We ran TASK on near-interface O interstitial in the m-HfO2(001)/a-SiO2 stack (0.3 Å into the monoclinic HfO2 from interface 2, bonded to 2 Si at charge +2, bonded to 2 Si at charge -2) (remark: one site in one model; the defect moves or rebonds away from this site; its depth differs with its charge; the same calculation in HSE06 missed its lab check) and found that its effective correlation energy U for defect charge q = +1 is 0.60 eV and its effective correlation energy U for defect charge q = 0 is 1.21 eV.